DFT results

| formula | space group | system | experiment | functional | formation energy [eV/atom] |
|---|---|---|---|---|---|
| CoMoO(PO4) | Imma, no. 74 | - | - | r2SCAN+U | -2.07 |
| LuPaPt2 intermetallic | Amm2, no. 38 | - | - | r2SCAN meta-GGA | -1.23 |
| Bi2O3 | C2 | - | Bi2O3 (P21/c): formation enthalpy -577 kJ/mol (298 K) | DFT (PBE) | -1.11 |
| SrVF4 (strontium vanadium fluoride) | Cmc2_1, no. 36 | - | - | r2SCAN+U | -3.59 |
| RbTlBi2O4 (rubidium thallium bismuth oxide) | C2, no. 5 | - | - | r2SCAN meta-GGA | -1.24 |
| NiFeO(AsO4) | C2/c | - | - | r2SCAN+U | -1.48 |
| TiClF2 | Cm | - | - | r2SCAN+U | -3.04 |
| Bi2O(SO4)2 | C2, no. 5 | spin polarization neglected | - | DFT (PBE) | -1.33 |
| SrEu2Cl6 (strontium europium chloride) | P-3m1, no. 164 | - | - | r2SCAN meta-GGA | -2.78 |
| W2MnFe intermetallic | P4/mmm, no. 123 | - | - | r2SCAN meta-GGA | 0.27 |
| calomel (mercurous chloride) | - | - | formation enthalpy -265 kJ/mol for Hg2Cl2 (298 K) | r2SCAN+rVV10 | -0.74 |
| CsCrBr2Cl | C222_1, no. 20 | - | - | r2SCAN+rVV10 | -1.61 |
| K2AgInF6 (potassium silver indium fluoride) | R-3, no. 148 | - | - | r2SCAN meta-GGA | -2.60 |
| (SOBr2)(SO2Cl2) | P1, no. 1 | - | - | r2SCAN+D4 | -0.65 |
| AlMoSCl4 | P4/n, no. 85 | - | - | r2SCAN+U+rVV10 | -1.15 |
| Rb2O (rubidium oxide) | P4/nmm, no. 129 | - | Rb2O (antifluorite, Fm-3m): formation enthalpy -330 kJ/mol, or -1.14 eV/atom (298 K) | r2SCAN meta-GGA | -1.01 |